According to r²SCAN, H interstitial in 2:2:1 (In:Ga:Zn) amorphous In-Ga-Zn oxide (charge -1, hydroxyl O bonded to In at 2.17, 2.30 and 2.52 Å, next O at 1.65 Å from H) (remark: a learned potential made the glass; this method's wavenumbers just missed their lab check) has a harmonic O–H bond-stretching wavenumber of 3135 cm^-1, a bond length d(O-H) of 0.992 Å and a net atomic charge of H from Bader analysis of 0.62 e.